First-principles data

## ScRh3O6 in P-3m1
r2SCAN meta-GGA results
formation enthalpy: -1.40 eV/atom

## Ti2AlN in P63/mmc, #194
r2SCAN meta-GGA results
crystal density: 4.34 g/cc
cohesive energy Ec: 5.73 eV/atom
DOS(EF): 0.459 per eV per atom
expt.: density = 4.3 g/cm³ (H phase, from X-ray lattice parameters)

## Sr2Mg3O5 in C2/m, #12
r2SCAN meta-GGA results
computed Eg: 3.67 eV

## TeS2 (tellurium disulfide) in Ama2, #40
r2SCAN+rVV10 results
bulk modulus: 14 GPa

## GeSb2Se6 in P-1, no spin
r2SCAN+rVV10 results
cell volume per atom: 28.2 Å³/atom

## Ca2PtHgAs2 in Pmmn, start: HSE06
G0W0 from HSE06 with spin-orbit coupling results
energy margin of the class assignment at the G0W0 level: 0.43 eV
E_inv (G0W0, negative for inverted bands): -0.43 eV
persistent inversion energy in the single-shot GW approximation: -0.43 eV

## Rb3CdO2(NO3) in C2/c, #15
r2SCAN meta-GGA results
net spin moment: 0.00 μB per atom

## V5Fe4B2 in Cmmm, j: 0.4, double counting: fixed, bands: r2scan, kelvin: 600
r2SCAN+DMFT at 600 K with J = 0.4 eV and a fixed double counting results
magnetic-ion contribution to the states at the poorer edge of the DMFT gap (0 if there is no gap or a wide band sets it): 0.00 %

## Ti3NbAs5 in P-62m, #189
r2SCAN+rVV10 results
crystal density: 6.45 g/cc
signed distance to the hull of all other phases (positive above): 267 meV atom⁻¹
cohesive energy Ec: 4.76 eV/atom
DOS(EF): 0.45 per eV per atom

## CrTe3 (chromium tritelluride) in P-31m, #162
r2SCAN+rVV10 results
formation enthalpy: -0.20 eV/atom

## NaSrP in P4/nmm, #129
r2SCAN meta-GGA results
crystal density: 3.06 g/cc
signed distance to the hull of all other phases (positive above): 26 meV atom⁻¹
cohesive energy Ec: 3.05 eV/atom

## Na2Se2O7 in P-1, #2, (001) surface
r2SCAN meta-GGA results
E_surf: 0.23 J/m^2

## Mg4V7Tc5O24 in R3, #146
r2SCAN meta-GGA results
crystal density: 5.39 g/cc
signed distance to the hull of all other phases (positive above): 50 meV atom⁻¹
cohesive energy Ec: 5.81 eV/atom
DOS(EF): 0.19 per eV per atom

## RhVOF4 in P-1, #2
r2SCAN+U results
computed Eg: 0.00 eV

## Ta5N3 in Cm, #8
r2SCAN meta-GGA results
formation enthalpy: -1.06 eV/atom

## ZrMo2N4 in Pbcm
r2SCAN meta-GGA results
net spin moment: 0.00 μB per atom

## AgAu5Se3 in P63/mcm, #193
r2SCAN+rVV10 results
crystal density: 11.68 g/cc
signed distance to the hull of all other phases (positive above): 170 meV atom⁻¹
cohesive energy Ec: 3.28 eV/atom
DOS(EF): 0.05 per eV per atom

## Cu2TiO4 in P-1, #2
r2SCAN meta-GGA results
crystal density: 5.40 g/cc
signed distance to the hull of all other phases (positive above): 42 meV atom⁻¹
cohesive energy Ec: 5.23 eV/atom

## GdVB4 in P6/mmm, #191
r2SCAN meta-GGA results
crystal density: 7.11 g/cc
signed distance to the hull of all other phases (positive above): 63 meV atom⁻¹
cohesive energy Ec: 6.24 eV/atom
DOS(EF): 0.20 per eV per atom

## Sc10Ti13N27 in C2/m, #12
r2SCAN meta-GGA results
formation enthalpy: -1.86 eV/atom

## Ni2O(SeO4) in I41/amd, #141
r2SCAN+U results
crystal density: 4.85 g/cc

## Cs3Au3Bi2 in C2/m, #12
r2SCAN meta-GGA results
formation enthalpy: -0.48 eV/atom

## MgCoTe3 in P21
r2SCAN+rVV10 results
formation enthalpy: -0.43 eV/atom

## Th2Fe2In in Immm, #71
r2SCAN meta-GGA results
cell volume per atom: 22.6 Å³/atom